Calculated properties

At the GFN1-xTB (tight binding) level, W2Mo2SSe7 (space group Cm) (-0.75% biaxial strain in the (100) plane) shows a hole effective mass (harmonic mean over directions) of 0.727 m₀, a strain-induced change in total energy of 1.218 meV per atom and a mean in-plane normal stress in the tension-positive convention of -1.382 GPa.

According to rev-vdW-DF2, NbMoS₃Se (space group P3m1, no. 156) (at 1.5 GPa) has an average volume per atom of 19.0 Å³ per atom.

According to r2SCAN, Sr2PbTi3O9 (space group P4/mmm) (+0.5% biaxial strain in the (001) plane) (remark: doubtful) has a hole effective mass (harmonic mean over directions) of 1.455 m₀.

At the PET-OMat-S (machine-learned potential) level, SnSi₃CGe₃ (space group Cm, no. 8) (+1% biaxial strain in the (100) plane) shows a strain-induced change in total energy of 2.316 meV per atom and a mean in-plane normal stress in the tension-positive convention of 1.802 GPa.

At the r2SCAN level, BiOBr (space group Pnma, no. 62) (+2.25% biaxial strain in the (001) plane, other dimensions held) shows an electron band mass of 0.62 m₀.

According to PET-OMat-S (machine-learned potential), CuCo₂MnGe₂ (space group P-3m1, no. 164) has a B0 of 148 GPa.

At the PBE level, Fe3Co3Ni4 (space group P4mm) shows an average volume per atom of 11.1 Å³ per atom.

At the PET-OMAD-S (machine-learned potential) level, ordered Ga₀.₅Al₀.₅N (space group Pmc2₁, no. 26) shows a ΔEf of -1.05 eV per atom.

According to PET-MAD-S 1.6 (machine-learned potential), ordered Hf₀.₅Zr₀.₅NF (space group P-4m2, no. 115) (+3% uniaxial strain along [110]) has a strain-induced change in total energy of 12.81 meV per atom and a uniaxial normal stress (compression negative) of 11.99 GPa.

At the vdW-DF-C09 level, monoclinic K₂SnBr₆ (-1% biaxial strain in the (001) plane) (remark: doubtful) shows a hole effective mass (harmonic mean over directions) of 3.613 m₀.

At the PET-OMAD-S (machine-learned potential) level, In2AlBN4 (space group P3m1) (at 8 GPa) shows an average volume per atom of 11.3 Å³ per atom.

At the PBEsol level, ordered Co₂Si₀.₇₅Ge₀.₂₅ (space group Pm, no. 6) (-2% uniaxial strain along [010]) shows a d_max from Ge to its first coordination shell of 2.563 Å and an average transverse strain of 0.681 %.